Simulation summary

Crystal, Symmetry, Case, Method, Remark, Defect formation energy [eV]
WMo3Te8 (tungsten molybdenum telluride), "Pmm2, #25", "point defect V_Mo[0] (site 2 of 3), supercell size: 24 atoms, reference: pure elements", optB88-vdW, doubtful: it includes the strain energy of another functional's geometry, 2.69
Al8C3Si3, "P1, #1", "point defect V_C[0] (site 3 of 3), supercell size: 28 atoms, reference: pure elements", PET-OMAD-S (machine-learned potential), -, 1.08
WNbSe2Te2, "P3m1, #156", "point defect W_Nb[0], supercell size: 24 atoms, reference: pure elements", PET-OMAD-S (machine-learned potential), doubtful: it includes the strain energy of another functional's geometry, 0.97
Zr2NbMoC4 (zirconium niobium molybdenum carbide), "C2/m, #12", "point defect Zr_Nb[0], supercell size: 32 atoms, reference: pure elements", r2SCAN meta-GGA, doubtful: it includes the strain energy of another functional's geometry, -0.47
Co2SiO4, Fd-3m, "neutral Co vacancy, 28-atom cell, from the pure elements", r2SCAN meta-GGA, doubtful: it includes the strain energy of another functional's geometry, 0.73
Sn3Si2 (tin silicide), "Cm, #8", "point defect V_Sn[0] (site 3 of 6), Si-rich limit, 30-atom supercell", PET-OMat-S (machine-learned potential), -, 1.69
Zr3CN2, P-3m1, "neutral N interstitial, 24-atom cell, from the pure elements", DFT (PBEsol), -, 2.31
Tl3AsSe3, "R3m, #160", "point defect V_As[0], supercell size: 28 atoms, reference: pure elements", PET-MAD-S 1.6 (machine-learned potential), -, 1.37
CuSe2, Pnnm, "neutral H interstitial, 24-atom cell, Se-rich", PET-OMat-S (machine-learned potential), -, 0.58
ZrO2 (zirconium oxide), "Pnma, #62", "point defect V_Zr[0], O-rich limit, 24-atom supercell", SevenNet-0 (machine-learned potential), -, 7.12
HfZr2S6 (hafnium zirconium sulfide), -, "point defect V_S[0] (next to 1 Hf and 2 Zr) in a sheet, supercell size: 27 atoms, reference: pure elements", DFT (PBE), doubtful: it includes the strain energy of another functional's geometry, 2.89
LiOH, -, "point defect V_O[0] in a sheet, supercell size: 24 atoms, reference: pure elements", WC, -, 4.19
Hf2Mn intermetallic, "Fd-3m, #227", "point defect V_Hf[0] (14-fold site), Hf-rich limit, 24-atom supercell", DFT (PBEsol), -, 3.70
C3Si, "P-4m2, #115", "point defect V_C[0] (next to 2 C and 2 Si), in-plane strain: +1% biaxial, plane: (001), cell size: 32 atoms, μ_Si at the Si-rich limit", WC, doubtful: it includes the strain energy of another functional's geometry, 1.65
Sc3In4GaBAl3N12, P3, "neutral In vacancy (site 3 of 4), 24-atom cell, from the pure elements", DFT-LDA, -, 6.66
TaSnS2 (tantalum tin sulfide), "P6_3/mmc, #194", "point defect V_Sn[0], supercell size: 32 atoms, reference: pure elements", PET-MAD-S 1.6 (machine-learned potential), -, 0.67
Ti2Cd intermetallic, "I4/mmm, #139", "point defect V_Ti[0], Ti-rich limit, 27-atom supercell", PET-OMAD-S (machine-learned potential), -, 2.52
C15 ScIr2, Fd-3m, "neutral Ir vacancy, 24-atom cell, Ir-rich", PET-OMat-S (machine-learned potential), -, 1.97
HfTiO4, Pc, "neutral Hf-on-Ti antisite, 24-atom cell, from the pure elements", r2SCAN meta-GGA, doubtful: it includes the strain energy of another functional's geometry, -1.02
CoNiSi4, R-3m, "neutral Si-on-Ni antisite, 24-atom cell, from the pure elements", DFT (PBE), -, 3.01
Hf3C2N, "I4/mmm, #139", "point defect V_C[0], supercell size: 30 atoms, reference: pure elements", PET-OMAD-S (machine-learned potential), -, 1.87
vacancy-ordered double perovskite Cs2MoCl6, -, "point defect Cs_i[0], supercell size: 36 atoms, reference: pure elements", MACE-MPA-0 (machine-learned potential), -, -2.12
BiSb3S2Te4, "Cm, #8", "point defect V_Sb[0] (site 2 of 3), supercell size: 30 atoms, reference: pure elements", RPBE+D3, doubtful: it includes the strain energy of another functional's geometry, 1.62
LiZn3 intermetallic, "P6_3/mmc, #194", "point defect V_Li[0], Zn-rich limit, 24-atom supercell", MACE-MPA-0 (machine-learned potential), -, 0.37
Pd, Fm-3m, "neutral Pd interstitial, 27-atom cell, from the pure elements", GFN1-xTB (tight binding), -, 3.56
alpha-PbO2, -, "point defect V_Pb[0], Pb-rich limit, 24-atom supercell", DFT-LDA, doubtful: it includes the strain energy of another functional's geometry, 10.02
Ir2Pb2O7, Fd-3m, "neutral Ir interstitial, 44-atom cell, from the pure elements", DFT-LDA, doubtful: it includes the strain energy of another functional's geometry, 5.70
alpha-MoSi2, I4/mmm, "neutral Si vacancy, 27-atom cell, Si-rich", DFT (PBEsol), -, 3.35
TiMoCN, "P3m1, #156", "point defect V_N[0] (next to 6 Mo), supercell size: 32 atoms, reference: pure elements", PET-OMat-S (machine-learned potential), -, 2.31
Li2SbNbO6, R-3, "neutral Nb-on-Sb antisite, 40-atom cell, from the pure elements", PET-OMat-S (machine-learned potential), -, -3.94
Mo4SSe7, P3m1, "neutral Mo vacancy (site 4 of 4), 36-atom cell, from the pure elements", DFT-LDA, doubtful: it includes the strain energy of another functional's geometry, 5.61
Ga3P2As, "I-4m2, #119", "point defect V_Ga[0] (next to 4 P), supercell size: 30 atoms, reference: pure elements", DFT (PBE), doubtful: it includes the strain energy of another functional's geometry, 3.82